Computed values

- P4S5 [P21/m], +1.5% uniaxial strain along [001]: GLLB-SC (remark: doubtful) orientationally averaged effective hole mass (harmonic average) 1.555 m_e
- Sr2HfTiO6 [C2/m]: GGA-PBEsol (remark: doubtful) orientationally averaged effective hole mass (harmonic average) 1.747 m_e
- ScGaO3 [R3c], in the unit cell of ScAlO3: GGA-PBEsol orientationally averaged effective hole mass (harmonic average) 1.944 m_e
- BeSrF4 [Pmmn]: RPBE (remark: doubtful) orientationally averaged effective hole mass (harmonic average) 4.341 m_e
- lead zirconate titanate 50/50 [P4mm]: PBE+U orientationally averaged effective hole mass (harmonic average) 0.564 m_e
- KScSn2O6 [Amm2]: GGA-PBE orientationally averaged effective hole mass (harmonic average) 1.633 m_e
- Al3GaSb2As2 [Fmm2]: GGA-PBEsol orientationally averaged effective hole mass (harmonic average) 0.127 m_e, Hill-averaged shear modulus G_H 33.28 GPa, VRH-averaged elastic modulus E 83.83 GPa
- Al3PAs2 [Imm2]: SCAN orientationally averaged effective hole mass (harmonic average) 0.288 m_e
- Hf3ZrS8 [C2/m], uniaxial [001] strain of +3%: PBE+D3(BJ) orientationally averaged effective hole mass (harmonic average) 0.664 m_e, strain energy per atom 7.815 meV per atom, uniaxial stress (tension positive) 3.912 GPa
- LuAgNb4O12 [P-1]: GGA-PBEsol (remark: doubtful) orientationally averaged effective hole mass (harmonic average) 5.811 m_e
- Mg2ZnO3 [C2/m], under biaxial strain of -1.5% in the (001) plane: GGA-PBE orientationally averaged effective hole mass (harmonic average) 2.056 m_e, strain energy per atom 5.053 meV per atom, average in-plane stress (tensile positive) -5.339 GPa
- KLaHfO4 [P4/nmm], in the unit cell of KLaTiO4: r²SCAN (remark: doubtful) orientationally averaged effective hole mass (harmonic average) 4.780 m_e